Simulation summary

compound; symmetry; system; theory; calculated widest gap near the Fermi level [eV]; calculated gap between filled and empty levels [eV]
yttrium disulfide; C2/m; lanthanum on the yttrium site (La_Y), 1-in-8 replacement; N12-SX; 2.998; 2.998
HgMgSeTe; Pmm2; -; HSE06; 1.198; 1.198